Compound	Case	Method	Remark	PL band width W(0 K) for hole capture by the -4 state [eV]
corundum (Al2O3)	Re incorporated on the Al sublattice (ReAl), overall spin moment 1 μB when the defect charge is -3, 0 μB when it is -4	DFT-r2SCAN	one charge is never the lowest (negative U); an unsure charge correction; such values missed their lab check	0.53